Simulation summary

crystal & symmetry & case & functional & remark & smallest-magnitude ¹¹B A-tensor principal component [MHz] & principal ¹¹B hyperfine coupling constant with the second-largest absolute value [MHz] & boron-11 HFC principal value (largest in magnitude) [MHz] & core-polarization correction to the ¹¹B Fermi-contact hyperfine coupling [MHz] \\
\hline
MgO & Fm-3m & B on Mg's site next to Ga on Mg's site, charge +1, spin 1/2, about Cs symmetry, nucleus: B with 3 O at 1.53 Å and 3 Mg at 2.53 Å, part of the defect and with the most spin & HSE06 hybrid DFT & this charge is never the stable one; in a test radical the isotropic part was over 25% off the all-electron value & 608 & 608 & 722 & -35.4 \\
hexagonal BN & - & antisite boron on the nitrogen sublattice adjacent to a nitrogen vacancy defect, at the measured lattice, charge 0, spin 1/2, about Cs symmetry, nucleus: B with 3 B at 1.58 to 1.63 Å, part of the defect and with the most spin & HSE06 hybrid DFT & in a test radical the isotropic part was over 25% off the all-electron value & -19.3 & -21.5 & 43.1 & -27.0 \\